formula; symmetry; case; functional; volume per atom [Å³ per atom]
Cu8Sn; I4/mmm; -; GGA-PBEsol; 12.4
ordered Sr0.25Ca1.75Ni; P1; -; MACE-MPA-0 (machine-learned potential); 29.9
TaNbN; Cm; (001) in-plane biaxial strain of +0.75%; PET-OMAD-S (machine-learned potential); 13.3
Nb6MoCo; Pmmm; -; r²SCAN; 16.7